First-principles data

Na2BeGeSe3S [P1]
functional: GGA-PBEsol
formation energy: -0.78 eV per atom

Eu₂BiSb₂ [Immm]
functional: HSE
formation energy: -0.89 eV per atom

NaLiZnSeS [Cm]
functional: PET-OMAD-S+D3(BJ) (machine-learned potential)
formation energy: -1.08 eV per atom

In3AlP3Sb [R3m]
functional: revTPSS
remark: doubtful: it includes the strain energy of another functional's geometry
formation energy: -0.16 eV per atom

MgV₂S₄O₂ [Cm]
functional: r²SCAN
formation energy: -1.41 eV per atom

RbInS2 [R-3m]
functional: HSE
remark: doubtful: it includes the strain energy of another functional's geometry
formation energy: -0.96 eV per atom

YNi₄Si [Cmmm]
functional: PET-OMat-S (machine-learned potential)
formation energy: -0.61 eV per atom

RuN₂ (ruthenium dinitride) [Pnnm]
functional: RPA@r²SCAN
formation energy: 0.46 eV per atom

ordered Cd₀.₃₇₅Zn₀.₆₂₅S [P3m1]
functional: r²SCAN
formation energy: -0.90 eV per atom

Rb2LiAsF6 [Fm-3m]
functional: r²SCAN+D3(BJ)-ATM
formation energy: -2.74 eV per atom

ordered Sr₀.₂₅Ca₀.₇₅Sb₂ [Cm]
functional: HSE
formation energy: -0.70 eV per atom

LiBiS₂ [R-3m]
functional: SCAN+rVV10
formation energy: -0.66 eV per atom